DFT results

DFT-r2SCAN gives Rb3Fe2ZnF9 (space group P63/mmc) a calculated band gap on the k-point mesh, which may exceed the true gap (0 if below 0.1 eV) of 0.00 eV.